Within r²SCAN, Na2LiCa6N3Te3 [C2/m] is found to have a cell volume per atom of 22 Å³/atom. Ga2B2N3As [P3m1] (at 2 GPa) was studied in r²SCAN+rVV10, where its cell volume per atom equals 12 Å³/atom. Within SG4, ditantalum silicide [I4/mcm] is found to have an E_f of -0.7 eV per atom. In the lab, it shows a formation enthalpy of -127 kJ/mol (298 K). Within r²SCAN, BaPdS2 [Cmcm] is found to have an effective mass of electrons of 0.56 mₑ.